DFT results

Mn at the Σ13 (510)[001] symmetric tilt grain boundary in fcc Cu, substituting for Cu, 1.02 solute atoms per nm² by DFT-r2SCAN -> nearest-neighbor Mn-Cu distance (shortest) 2.64 Å, Bader charge qB of the Mn impurity 0.83 e, change in grain boundary normal expansion with respect to the clean boundary 0.02 Å, local magnetic moment on the Mn solute 4.24 Bohr magnetons
Mn substituting for Cu at the (101)[010] symmetric tilt grain boundary in θ-CuAl2, 4.34 solute atoms per nm² by DFT-r2SCAN (remark: a lower structure of the clean boundary exists; the solute's site lies off the boundary plane) -> nearest-neighbor Mn-Cu distance (shortest) 2.42 Å, nearest-neighbor Mn-Al distance (shortest) 2.44 Å, Bader charge qB of the Mn impurity -2.09 e, change in grain boundary normal expansion with respect to the clean boundary 0.13 Å